Computed values

Within LDA (VWN), LaPdRh3Hg (space group R3m) (remark: doubtful: it includes the strain energy of another functional's geometry) is found to have an energy relative to the composition-weighted average of LaPd4Hg and LaRh4Hg in their F-43m forms of 27.19 meV/atom.